Computed values

With AM05, we obtain for post-aragonite CaCO3 (under an applied pressure of 2 GPa) (remark: doubtful) an electron effective mass of 1.90 mₑ.

With r2SCAN+D3(BJ), we obtain for GaAl3P2Sb2 (No. 38) (uniaxial ε_[001] = -3%, ε⊥ = 0) an electron effective mass of 0.23 mₑ.

With vdW-DF-cx, we obtain for Ca6SO2Cl6 (No. 162) an electron effective mass of 0.81 mₑ.

With r2SCAN+D3(BJ), we obtain for C6H11NSe5 (No. 1) (under an applied pressure of 6 GPa) an electron effective mass of 1.01 mₑ.

With r2SCAN, we obtain for Na2AgBiS4 (No. 112) (P-4 chemical order, 67% hetero-pairs) (remark: doubtful: the gap is so narrow that the bands may be inverted) an electron effective mass of 0.80 mₑ.

Calculations on Sr3Ca5Ni2S12 (No. 155) (under biaxial strain of -1.6% in the (11-20) plane) with PBEsol (remark: doubtful: the gap is so narrow that the bands may be inverted) yield an electron effective mass of 0.53 mₑ.

With PBEsol, we obtain for α-cristobalite GeO2 (+3.6% [100]/[001] shear strain) an electron effective mass of 0.45 mₑ.

Calculations on GeGaSbSe (No. 156) with SCAN yield an electron effective mass of 0.17 mₑ.